Calculated properties

PBEsol run on NiYP2 [#119] finished: lattice constant a = 3.771 Å, lattice constant c = 9.083 Å, density = 5.388 g/cm³, mean distance to the nearest neighbour = 2.372 Å
r2SCAN run on GeSi3 [#148], +1% strain applied along the [0001] axis finished: volume = 19.0 Å³/atom